DFT results

Compound & Symmetry & System & Theory & Remark & Photon energy at which absorption reaches 1 per μm [eV] \\
\hline
MgO & - & gap: G0W0, wavelength: 589, thickness: 500 & r2SCAN with independent particles and G0W0's gap, where absorption reaches 1 per μm & - & 8.14 \\
CsGaS$_2$-mC16 & - & gap: HSE06, wavelength: 589, thickness: 500 & r2SCAN with independent particles and HSE06's gap, where absorption reaches 1 per μm & - & 4.54 \\
trirutile MgSb$_2$O$_6$ & - & gap: HSE06, wavelength: 589, thickness: 500 & r2SCAN with independent particles and HSE06's gap, where absorption reaches 1 per μm & 0.78 eV above the gap & 4.08 \\
BaZn2P2 & Pnma & gap: HSE06, wavelength: 589, thickness: 500 & r2SCAN with independent particles and HSE06's gap, where absorption reaches 1 per μm & 0.81 eV above the gap & 1.75 \\
aragonite-type BaCO$_3$ & - & gap: HSE06, wavelength: 589, thickness: 500 & r2SCAN with independent particles and HSE06's gap, where absorption reaches 1 per μm & 0.95 eV above the gap & 7.22 \\
chalcopyrite AgInS$_2$ & I$\bar{4}$2d, no. 122 & gap: HSE06, wavelength: 589, thickness: 500 & r2SCAN with independent particles and HSE06's gap, where absorption reaches 1 per μm & - & 1.58 \\
ScSbTe$_3$ & R3m, no. 160 & gap: HSE06, wavelength: 589, thickness: 500 & r2SCAN with independent particles and HSE06's gap, where absorption reaches 1 per μm & by direct transitions alone, 0.08 eV above the indirect gap & 1.02 \\
MgZn$_3$O$_4$ & Cm, no. 8 & gap: HSE06, wavelength: 589, thickness: 500 & r2SCAN with independent particles and HSE06's gap, where absorption reaches 1 per μm & - & 3.13 \\
La2N2S & C2/c & gap: HSE06, wavelength: 589, thickness: 500 & r2SCAN+rVV10 with independent particles and HSE06's gap, where absorption reaches 1 per μm & by direct transitions alone, 0.20 eV above the indirect gap & 1.45 \\
Sr$_{14}$Sn$_3$As$_{12}$ & R3, no. 146 & gap: HSE06, wavelength: 589, thickness: 500 & r2SCAN with independent particles and HSE06's gap, where absorption reaches 1 per μm & by direct transitions alone, 0.05 eV above the indirect gap & 1.53 \\
Mg2ZnS3 & Cmc21 & gap: HSE06, wavelength: 589, thickness: 500 & r2SCAN with independent particles and HSE06's gap, where absorption reaches 1 per μm & - & 4.21 \\
Ti$_{16}$Sn$_8$O$_{47}$Se & Cm, no. 8 & gap: own, wavelength: 589, thickness: 500 & r2SCAN with independent particles and r2SCANh's gap, where absorption reaches 1 per μm & 0.58 eV above the gap & 2.36 \\